Simulation summary

pristine MgO(100), surface Mg atom (bonded to 5 O, and to Cl of the adsorbate; 0.1 Å above the adsorbate-free surface's top heavy atom; one of 2 alike) beside intact adsorbed SiH2Cl2, coverage 0.71 per nm²; PBEsol ΔSCF on r2SCAN+rVV10 geometries (remark: its lab check passed, but had no case like this; its calibration, in a metal, may not carry over; a bond of the surface opens); Mg 2p3/2 core ionization energy (relative to the vacuum level of the surface with no adsorbate, calibrated using one experimental peak): 53.71 eV
Si(100)-p(2×2) (clean, buckled dimers), Mg atom (bonded to 4 C, and to 2 Si of the surface) of intact adsorbed MgCp2, coverage 0.85 per nm²; PBEsol ΔSCF on r2SCAN+rVV10 geometries (remark: its lab check passed, but had no case like this; partly dissociated, with a bond stretched by over 18%; its calibration, in a metal, may not carry over); Mg 2p3/2 core ionization energy (relative to the vacuum level of the surface with no adsorbate, calibrated using one experimental peak): 55.81 eV
gaseous bis(N,N'-diisopropylacetamidinato)magnesium (Mg(iPr-amd)2), Mg atom (bonded to 4 N), isolated molecule; PBEsol ΔSCF on r2SCAN+rVV10 geometries (remark: its lab check passed, but lacked some of these elements; its calibration, in a metal, may not carry over); Mg 2p3/2 BE (vs. E_vac, one-point calibration to experiment): 54.70 eV